DFT results

| Compound | Space group | System | Functional | Mean lattice thermal conductivity in grains of 50 nm at 300 K by the Boltzmann equation in r2SCAN, with one element's mass changed [W/(m K)] |
|---|---|---|---|---|
| CeLi2P2 | P-3m1 | temperature: 300, grain: 50, mass of: Ce, mass: 232.0 | Boltzmann equation in r²SCAN+rVV10, with Ce's mass set to 232 | 3.84 |